Simulation summary

crystal, case, functional, remark, areal density of Ti-O bonds from electrode to oxide [per nm²], mean length of Ti-O bonds from electrode to oxide [Å]
TiN(111)/a-HfO2/TiN(111) stack with 5.2 × 10¹⁴ cm⁻² of additional O, the stack's interface 1, DFT-r2SCAN, one small model of the interface, 38.7, 2.18
amorphous HfO2 between (001)-oriented Ti3AlC electrodes, the stack's interface 1, DFT-r2SCAN, one small model of the interface, 6.5, 2.14